First-principles data

Task: estimate the rVV10 result for CdGe2Br6 in P-3m1.
Answer: elastic constant C33 27.66 GPa, elastic constant C44 6.55 GPa and Poisson's ratio (Hill average) 0.304

Task: estimate the GGA-PBE result for rhombohedral germanium monoselenide in R3m, #160.
Answer: elastic constant C33 34.09 GPa, elastic constant C44 27.57 GPa, Poisson's ratio (Hill average) 0.221, longitudinal speed of sound in a polycrystal 3.567 km/s, transverse speed of sound in a polycrystal 2.134 km/s and elastic Debye temperature 244.9 K